Computed values

[r2SCAN shifted to the HSE06 gap] LiInCr4S8 (F-43m): direct optical absorption coefficient α at λ = 589 nm = 2.0 per μm, limiting efficiency of a 0.5-micrometre-thick solar cell based on the direct absorption spectrum = 18.2 %
[r2SCAN+rVV10 shifted to the HSE06 gap] cubic calcium thorium telluride (Ca6ThTe8) (Fm-3m): direct optical absorption coefficient α at λ = 589 nm = 0.00 per μm, limiting efficiency of a 0.5-micrometre-thick solar cell based on the direct absorption spectrum = 11.1 %